When lanthanum silver oxide (La$_3$AgO$_5$) (space group P2$_1$/m) is calculated with r²SCAN, the calculated band gap is 3.17 eV. We ran r²SCAN on Be4SiN4 (space group P2/m) and found that its shear modulus is 158 GPa and its Young's modulus is 387 GPa.